FeCs<sub>3</sub>O<sub>3</sub> (P2<sub>1</sub>/c, no. 14)
functional: HSE
calculated minimum direct band gap: 3.33 eV
density ρ: 4.93 g/cm3
energy above the convex hull of competing phases: -6 meV atom⁻¹

SnCu<sub>2</sub>Te<sub>3</sub> (Imm2, no. 44)
functional: HSE
calculated minimum direct band gap: 0.30 eV

K<sub>2</sub>Cl<sub>2</sub>O<sub>4</sub> (P4/nmm, no. 129)
functional: HSE
calculated minimum direct band gap: 5.85 eV

zinc-blende SnTe
functional: HSEsol
calculated minimum direct band gap: 1.05 eV
density ρ: 4.58 g/cm3
experimental value: SnTe (Fm-3m): band gap 0.18 eV; SnTe (cubic, Fm-3m): density 6.45 g/cm³